DFT results

r2SCAN+D4 gives GaAlIr2Te8 [P2/m, No. 10] a rigidity modulus of 27 GPa and a Young's modulus of elasticity of 70 GPa.
DFT-r2SCAN predicts that GeW2AsSe4 [P-6] has a formation energy of -0.46 eV atom⁻¹.
DFT-r2SCAN gives GaTeI [Pbca, No. 61] a bulk modulus B0 of 11 GPa.
DFT-r2SCAN predicts that La2TiRuO6 [P2_1/c, No. 14] has a rigidity modulus of 63.4 GPa and a Young's modulus of elasticity of 171 GPa.
r2SCAN+rVV10 predicts that K4O(SO4) [Cmc2_1, No. 36] has a mean atomic volume of 18.9 Å³ per atom.
BEEF-vdW gives pyrochlore Gd2Pt2O7 a formation energy of -1.97 eV atom⁻¹.
DFT-r2SCAN gives the lanthanum disilicate (110) surface [C2/m, No. 12] an E_surf of 0.98 J/m^2.
DFT-r2SCAN predicts that BeCoRhO4 [P4_122, No. 91] has a mean atomic volume of 8.8 Å³ per atom.